Relaxed structures from a DFT study of Mg on B's site next to interstitial H in BN (F-43m)

They can include metastable forms, forms that only their symmetry keeps from distorting, and reference structures, such as a clean host or a free molecule. Many lattices were held, and may come from another functional. Learned potentials proposed many of the starting structures, and made any amorphous part.

A supercell with the defect (47 B, 1 H, 1 Mg and 48 N atoms), relaxed in r2SCAN:
97
Lattice="7.2196 -3.6098 3.6098 7.2196 -1.8049 -5.4147 0 9.0245 -1.8049" pbc="T T T"
B 7.28 5.483 -5.478
B 7.217 1.764 -5.414
B 9.052 3.601 -5.41
B 5.377 7.259 -5.443
H 7.069 3.761 -5.27
N 6.501 4.333 -4.697
N 4.386 6.46 -4.666
N 8.125 -0.904 -4.512
N 6.315 0.898 -4.513
N 9.933 0.884 -4.506
N 8.145 2.665 -4.496
N 11.732 2.703 -4.509
N 9.927 4.514 -4.52
B 3.6 7.243 -3.653
B 9.035 -1.798 -3.615
B 7.218 -0.006 -3.603
B 10.828 -0.01 -3.616
B 5.411 1.799 -3.608
B 9.032 1.781 -3.611
B 12.636 1.805 -3.615
B 3.578 3.588 -3.565
B 10.823 3.616 -3.62
Mg 5.437 5.384 -3.641
B 9.024 5.416 -3.615
B 7.271 3.55 -3.544
N 8.131 -2.697 -2.711
N 11.73 -2.705 -2.718
N 6.316 -0.896 -2.707
N 9.933 -0.902 -2.709
N 13.523 -0.937 -2.74
N 4.511 0.905 -2.709
N 8.126 0.898 -2.704
N 11.728 0.903 -2.714
N 6.314 2.7 -2.696
N 9.898 2.709 -2.74
N 13.538 2.718 -2.717
N 8.12 4.516 -2.704
N 2.725 6.315 -2.724
N 4.381 4.362 -2.566
N 6.463 6.451 -2.58
B 12.571 -0.057 -1.863
B 12.625 -3.601 -1.821
B 7.242 -1.769 -1.768
B 10.818 -1.811 -1.811
B 5.415 -0.002 -1.806
B 9.04 0.013 -1.795
B 3.603 1.792 -1.792
B 7.222 1.796 -1.794
B 10.803 1.85 -1.828
B 1.797 3.601 -1.793
B 5.374 3.583 -1.766
B 9.02 3.619 -1.805
B 3.598 5.38 -1.788
B 7.234 5.455 -1.773
B 1.837 7.222 -1.837
N 11.727 -4.475 -0.94
N 9.918 -2.704 -0.908
N 4.522 -0.902 -0.912
N 8.157 -0.869 -0.899
N 11.724 -0.909 -0.901
N 2.713 0.894 -0.891
N 6.323 0.899 -0.898
N 9.938 0.915 -0.9
N 0.902 2.699 -0.893
N 4.512 2.669 -0.864
N 8.124 2.71 -0.903
N 2.685 4.503 -0.871
N 6.313 4.513 -0.898
N 9.902 4.544 -0.907
N 0.944 6.334 -0.944
N 4.519 6.31 -0.905
B 10.819 -3.597 -0.01
B 5.451 -1.79 0.01
B 9.016 -1.806 0.012
B 3.619 -0.007 -0.005
B 7.228 0.005 0.003
B 1.81 1.795 0.005
B 5.411 1.788 0.01
B 9.037 1.811 -0.004
B 3.608 3.594 0.015
B 7.219 3.616 -0.006
B 5.413 5.414 -0.003
B 3.615 7.217 -0.013
N 8.14 -2.705 0.936
N 2.718 -0.903 0.894
N 6.323 -0.883 0.922
N 9.898 -0.934 0.914
N 4.518 0.89 0.906
N 8.131 0.905 0.902
N 6.321 2.705 0.9
N 8.127 4.514 0.898
B 9.024 -3.597 1.811
B 7.22 -1.804 1.81
B 5.413 -0.016 1.788
B 7.227 1.804 1.765
N 6.318 -2.705 2.705
B 7.222 -3.601 3.599

A supercell with the defect (47 B, 1 H, 1 Mg and 48 N atoms), relaxed in HSE06:
97
Lattice="7.2196 -3.6098 3.6098 7.2196 -1.8049 -5.4147 0 9.0245 -1.8049" pbc="T T T"
B 7.28 5.481 -5.478
B 7.217 1.765 -5.414
B 9.051 3.602 -5.41
B 5.378 7.26 -5.445
H 7.074 3.756 -5.275
N 6.504 4.33 -4.7
N 4.384 6.462 -4.668
N 8.125 -0.904 -4.512
N 6.315 0.898 -4.513
N 9.932 0.884 -4.506
N 8.145 2.665 -4.497
N 11.732 2.704 -4.509
N 9.927 4.515 -4.52
B 3.599 7.245 -3.652
B 9.034 -1.798 -3.615
B 7.218 -0.006 -3.603
B 10.828 -0.01 -3.616
B 5.411 1.799 -3.608
B 9.032 1.781 -3.611
B 12.636 1.805 -3.615
B 3.577 3.586 -3.567
B 10.823 3.616 -3.619
Mg 5.435 5.385 -3.64
B 9.024 5.417 -3.614
B 7.271 3.55 -3.547
N 8.131 -2.697 -2.711
N 11.73 -2.705 -2.718
N 6.316 -0.896 -2.707
N 9.933 -0.901 -2.709
N 13.524 -0.936 -2.74
N 4.51 0.905 -2.709
N 8.126 0.898 -2.704
N 11.728 0.904 -2.714
N 6.314 2.7 -2.696
N 9.897 2.71 -2.74
N 13.538 2.718 -2.717
N 8.12 4.517 -2.704
N 2.725 6.315 -2.724
N 4.379 4.36 -2.565
N 6.465 6.453 -2.578
B 12.573 -0.057 -1.863
B 12.625 -3.601 -1.821
B 7.244 -1.768 -1.769
B 10.818 -1.811 -1.81
B 5.415 -0.002 -1.805
B 9.04 0.014 -1.796
B 3.603 1.793 -1.792
B 7.222 1.797 -1.794
B 10.802 1.849 -1.83
B 1.798 3.601 -1.794
B 5.375 3.581 -1.764
B 9.02 3.619 -1.805
B 3.596 5.38 -1.786
B 7.236 5.453 -1.771
B 1.837 7.223 -1.837
N 11.727 -4.475 -0.941
N 9.918 -2.704 -0.908
N 4.522 -0.902 -0.911
N 8.157 -0.868 -0.9
N 11.724 -0.909 -0.9
N 2.713 0.894 -0.891
N 6.323 0.899 -0.898
N 9.938 0.915 -0.9
N 0.902 2.699 -0.893
N 4.511 2.668 -0.863
N 8.124 2.71 -0.903
N 2.685 4.503 -0.87
N 6.313 4.513 -0.898
N 9.901 4.545 -0.907
N 0.944 6.333 -0.944
N 4.519 6.311 -0.905
B 10.819 -3.598 -0.009
B 5.45 -1.788 0.012
B 9.016 -1.807 0.012
B 3.619 -0.007 -0.005
B 7.229 0.005 0.003
B 1.81 1.795 0.005
B 5.412 1.787 0.011
B 9.037 1.811 -0.004
B 3.608 3.594 0.014
B 7.22 3.615 -0.005
B 5.413 5.414 -0.003
B 3.615 7.217 -0.013
N 8.14 -2.705 0.936
N 2.717 -0.903 0.894
N 6.323 -0.882 0.922
N 9.898 -0.935 0.914
N 4.517 0.89 0.906
N 8.132 0.905 0.902
N 6.321 2.705 0.9
N 8.127 4.514 0.898
B 9.024 -3.597 1.812
B 7.22 -1.804 1.81
B 5.412 -0.016 1.789
B 7.227 1.804 1.766
N 6.317 -2.704 2.705
B 7.222 -3.602 3.599

A supercell with the defect (47 B, 1 H, 1 Mg and 48 N atoms), relaxed in PBEsol:
97
Lattice="7.2196 -3.6098 3.6098 7.2196 -1.8049 -5.4147 0 9.0245 -1.8049" pbc="T T T"
B 7.278 5.48 -5.476
B 7.217 1.765 -5.414
B 9.05 3.602 -5.409
B 5.38 7.261 -5.445
H 7.084 3.743 -5.287
N 6.505 4.329 -4.701
N 4.383 6.464 -4.67
N 8.125 -0.904 -4.512
N 6.315 0.898 -4.512
N 9.933 0.884 -4.506
N 8.145 2.665 -4.497
N 11.732 2.704 -4.509
N 9.926 4.515 -4.519
B 3.599 7.245 -3.651
B 9.034 -1.798 -3.615
B 7.218 -0.005 -3.603
B 10.828 -0.01 -3.616
B 5.411 1.8 -3.607
B 9.032 1.78 -3.611
B 12.635 1.806 -3.614
B 3.577 3.586 -3.568
B 10.823 3.617 -3.619
Mg 5.434 5.385 -3.64
B 9.023 5.417 -3.614
B 7.269 3.552 -3.547
N 8.13 -2.696 -2.71
N 11.729 -2.704 -2.718
N 6.316 -0.897 -2.707
N 9.933 -0.901 -2.709
N 13.524 -0.937 -2.741
N 4.51 0.905 -2.708
N 8.125 0.898 -2.704
N 11.728 0.905 -2.714
N 6.313 2.7 -2.696
N 9.896 2.71 -2.741
N 13.537 2.719 -2.717
N 8.12 4.518 -2.704
N 2.726 6.316 -2.724
N 4.378 4.358 -2.563
N 6.466 6.454 -2.577
B 12.574 -0.055 -1.86
B 12.625 -3.6 -1.822
B 7.243 -1.768 -1.77
B 10.818 -1.811 -1.81
B 5.415 -0.001 -1.805
B 9.041 0.014 -1.797
B 3.603 1.793 -1.792
B 7.222 1.797 -1.794
B 10.802 1.848 -1.83
B 1.798 3.601 -1.794
B 5.376 3.581 -1.764
B 9.02 3.619 -1.805
B 3.596 5.382 -1.786
B 7.235 5.451 -1.772
B 1.837 7.223 -1.837
N 11.727 -4.474 -0.941
N 9.917 -2.703 -0.908
N 4.522 -0.902 -0.911
N 8.158 -0.868 -0.9
N 11.723 -0.909 -0.899
N 2.713 0.894 -0.89
N 6.323 0.899 -0.898
N 9.939 0.915 -0.9
N 0.903 2.698 -0.893
N 4.512 2.668 -0.863
N 8.124 2.71 -0.903
N 2.685 4.503 -0.87
N 6.313 4.513 -0.898
N 9.901 4.545 -0.907
N 0.945 6.333 -0.944
N 4.519 6.311 -0.905
B 10.819 -3.598 -0.009
B 5.448 -1.789 0.011
B 9.014 -1.807 0.011
B 3.619 -0.007 -0.004
B 7.228 0.004 0.003
B 1.81 1.795 0.005
B 5.412 1.787 0.012
B 9.037 1.81 -0.004
B 3.608 3.595 0.014
B 7.22 3.615 -0.005
B 5.413 5.414 -0.003
B 3.614 7.218 -0.012
N 8.14 -2.705 0.937
N 2.717 -0.903 0.895
N 6.323 -0.882 0.922
N 9.897 -0.935 0.914
N 4.518 0.89 0.907
N 8.132 0.905 0.902
N 6.321 2.706 0.9
N 8.127 4.514 0.899
B 9.024 -3.597 1.813
B 7.219 -1.804 1.809
B 5.411 -0.017 1.788
B 7.227 1.804 1.766
N 6.317 -2.704 2.705
B 7.222 -3.601 3.6

A supercell with the defect (47 B, 1 H, 1 Mg and 48 N atoms), relaxed in RPBE:
97
Lattice="7.2196 -3.6098 3.6098 7.2196 -1.8049 -5.4147 0 9.0245 -1.8049" pbc="T T T"
B 7.279 5.481 -5.478
B 7.217 1.765 -5.414
B 9.05 3.602 -5.409
B 5.379 7.26 -5.444
H 7.078 3.75 -5.281
N 6.505 4.329 -4.701
N 4.384 6.462 -4.669
N 8.124 -0.904 -4.512
N 6.315 0.898 -4.512
N 9.933 0.884 -4.506
N 8.145 2.664 -4.496
N 11.732 2.704 -4.509
N 9.926 4.515 -4.52
B 3.6 7.244 -3.651
B 9.034 -1.798 -3.615
B 7.218 -0.006 -3.603
B 10.828 -0.01 -3.616
B 5.411 1.8 -3.607
B 9.033 1.78 -3.611
B 12.636 1.806 -3.615
B 3.577 3.587 -3.568
B 10.823 3.617 -3.619
Mg 5.436 5.384 -3.641
B 9.023 5.417 -3.614
B 7.27 3.55 -3.546
N 8.13 -2.696 -2.71
N 11.729 -2.704 -2.718
N 6.316 -0.897 -2.707
N 9.932 -0.901 -2.709
N 13.524 -0.937 -2.741
N 4.51 0.905 -2.708
N 8.125 0.898 -2.704
N 11.728 0.905 -2.713
N 6.313 2.7 -2.696
N 9.896 2.71 -2.741
N 13.537 2.719 -2.716
N 8.119 4.518 -2.704
N 2.727 6.316 -2.724
N 4.379 4.36 -2.564
N 6.464 6.452 -2.578
B 12.572 -0.057 -1.862
B 12.625 -3.6 -1.822
B 7.243 -1.768 -1.77
B 10.818 -1.811 -1.81
B 5.415 -0.002 -1.805
B 9.041 0.014 -1.796
B 3.603 1.793 -1.792
B 7.222 1.797 -1.794
B 10.803 1.848 -1.829
B 1.798 3.601 -1.794
B 5.376 3.582 -1.765
B 9.02 3.619 -1.805
B 3.597 5.382 -1.787
B 7.235 5.452 -1.772
B 1.837 7.223 -1.838
N 11.727 -4.474 -0.941
N 9.917 -2.703 -0.908
N 4.522 -0.903 -0.911
N 8.158 -0.868 -0.9
N 11.723 -0.909 -0.899
N 2.713 0.894 -0.89
N 6.323 0.899 -0.898
N 9.939 0.915 -0.9
N 0.903 2.699 -0.893
N 4.512 2.668 -0.863
N 8.124 2.71 -0.903
N 2.685 4.503 -0.87
N 6.313 4.513 -0.898
N 9.901 4.545 -0.907
N 0.945 6.334 -0.945
N 4.519 6.311 -0.905
B 10.819 -3.598 -0.009
B 5.448 -1.789 0.011
B 9.015 -1.807 0.011
B 3.619 -0.007 -0.005
B 7.229 0.005 0.003
B 1.81 1.795 0.005
B 5.412 1.787 0.011
B 9.038 1.811 -0.004
B 3.608 3.595 0.014
B 7.219 3.615 -0.005
B 5.413 5.414 -0.003
B 3.614 7.217 -0.012
N 8.14 -2.705 0.937
N 2.717 -0.903 0.895
N 6.323 -0.883 0.922
N 9.898 -0.935 0.914
N 4.517 0.89 0.907
N 8.132 0.905 0.902
N 6.321 2.706 0.9
N 8.126 4.514 0.898
B 9.024 -3.597 1.812
B 7.219 -1.803 1.809
B 5.411 -0.017 1.788
B 7.227 1.804 1.767
N 6.317 -2.704 2.705
B 7.222 -3.601 3.6
